DFT results

Crystal  Case  Method  Remark  Intrinsic-atomic-orbital (IAO) charge of N (ground state) [e]
Si3N4 on the polar faces of Al0.25Ga0.75N  N atom (bonded to 3 Ga at 1.84 to 1.85 Å; 0.0 Å from the defect's centre; 1.0 Å into the Al0.25Ga0.75N from the interface at the N face (000-1) of Al0.25Ga0.75N) at an N dangling bond (backed by three Ga) (charge -1; 1.0 Å into the Al0.25Ga0.75N from the interface at the N face (000-1) of Al0.25Ga0.75N) in a stack  hybrid DFT (HSE06)  one small model of the interface  -0.93
a-SiO$_{2}$/a-InGaZnO$_{4}$ stack (model 2)  added N atom (bonded to 2 O at 1.20 to 1.26 Å and 1 Zn at 2.01 Å; 1.6 Å into the amorphous InGaZnO4 from the interface) at N on O's site with added H (charge +6; 0.2 Å into the amorphous InGaZnO4 from the interface) in a stack  hybrid DFT (HSE06)  one small model of the interface; includes a wider rearrangement of the stack; an unsure alignment  0.23
epitaxial Al$_{0.25}$Ga$_{0.75}$N constrained to the in-plane lattice of its GaN(0001) substrate  N atom (bonded to 4 Ga at 1.93 to 1.97 Å; 3.2 Å from the defect's centre; 6.1 Å into the GaN from the interface at the N face (000-1) of GaN) at an N vacancy (charge +1; 6.2 Å into the GaN from the interface at the N face (000-1) of GaN) in a stack  hybrid DFT (HSE06)  one small model of the interface; the alloy is an ordered stand-in  -0.84
Al$_{2}$O$_{3}$-on-Al$_{0.25}$Ga$_{0.75}$N heterostructure with (0001) substrate orientation  N atom (bonded to 2 Al at 1.89 to 2.15 Å and 2 Ga at 1.94 to 1.96 Å; 3.2 Å from the defect's centre; 0.8 Å into the Al0.25Ga0.75N from the interface at the N face (000-1) of Al0.25Ga0.75N) at an N dangling bond (backed by three Al) (charge 0; spin moment 1 μB; 1.3 Å into the Al0.25Ga0.75N from the interface at the N face (000-1) of Al0.25Ga0.75N) in a stack  hybrid DFT (HSE06)  one small model of the interface; the glass has partly ordered  -0.92
layer of SiO$_{2}$ on top of Si$_{3}$N$_{4}$  N atom (bonded to 3 Si at 1.71 to 1.75 Å; 2.8 Å from the defect's centre; 6.4 Å into the amorphous Si3N4 from the other interface) at an N vacancy (charge +1; 6.2 Å into the amorphous Si3N4 from the interface) in a stack  hybrid DFT (HSE06)  one small model of the interface  -1.10
a-HfO$_{2}$ on a-InGaZn$_{4}$O$_{7}$  added N atom (bonded to 1 Ga at 1.83 Å and 3 Zn at 1.99 to 2.05 Å; 1.9 Å into the amorphous InGaZn4O7 from the interface) at an O vacancy with 2 N in place of 2 O beside it (charge +6; 1.3 Å into the amorphous InGaZn4O7 from the interface) in a stack  hybrid DFT (HSE06)  one small model of the interface; includes a wider rearrangement of the stack; an unsure alignment; atoms move off their sites; the defect has rebonded away from its first site  -1.45